DFT results

hybrid DFT (HSE06) gives Ca(SCN)2 (space group P-4m2) a calculated least direct gap of 4.48 eV.
DFT (r2SCAN) gives ErNb4C5 (space group R-3m) a logarithmic mean energy of the phonons that couple in r2SCAN of 23.9 meV, a London penetration depth without defects in r2SCAN of 60 nm, a coherence length without defects in r2SCAN of 21 nm, a spread of the superconducting gap over the Fermi surface in r2SCAN of 35 %, a product of λ and the phonons' mean square energy in r2SCAN of 1345 meV² and a depairing current density without defects of 132 MA/cm².
r2SCAN, from the optical spectrum gives CaMg6ZrB4 (space group P3m1) a plasma energy of the free electrons of 4.04 eV.
PBEsol, harmonic gives Be2PdS3 (space group P-4m2) a lowest optical phonon at Γ (negative if imaginary) by PBEsol of 61 cm⁻¹, a highest phonon at Γ without the LO shift by PBEsol of 654 cm⁻¹, a lowest phonon among the waves that double the cell (negative if imaginary) by PBEsol of 24 cm⁻¹, a most imaginary phonon (negative, or 0 if there is none) by PBEsol of 0 cm⁻¹, a top of the phonon spectrum by PBEsol of 657 cm⁻¹ and a mean phonon frequency by PBEsol of 350 cm⁻¹.
PBEsol, from the optical spectrum gives W4CrSiB2 (space group I4/mcm) (wavelength: 633, thickness: 10) a plasma energy of the free electrons of 4.73 eV.
r2SCAN+rVV10 predicts that La3MgBi5 (space group P63/mcm) has a volume of 30.2 Å³/atom.
hybrid DFT (HSE06) predicts that Cu2BrCl (space group R-3m) has a calculated least direct gap of 2.05 eV.
hybrid DFT (HSE06) gives Rb2Zn3Te4 (space group C222) a calculated least direct gap of 2.25 eV.
DFT (r2SCAN) gives PtAuAl4 (space group R-3m) a volume of 17.6 Å³/atom.
DFT (r2SCAN) predicts that CaNiO3 (space group R-3c) has a formation energy of -1.81 eV/atom.
PET-OMat, quasi-harmonic to first order (on a structure that the potential relaxed and DFT didn't) predicts that Li3Ni2Cu3 (space group P-62m) has a mean linear thermal expansion at 300 K by a learned potential of 18.3 10⁻⁶/K, a mean Grüneisen parameter at 300 K by a learned potential of 1.38, a thermal expansion along a at 300 K by a learned potential of 17.9 10⁻⁶/K, a thermal expansion along b at 300 K by a learned potential of 17.9 10⁻⁶/K and a thermal expansion along c at 300 K by a learned potential of 19.1 10⁻⁶/K.
strained cells' levels (r2SCAN, without spin-orbit coupling) gives TaHS2 (space group P63/mmc) (temperature: 300, bands: hse06, carriers: holes, doping: 19) a holes' deformation potential of 1.3 eV.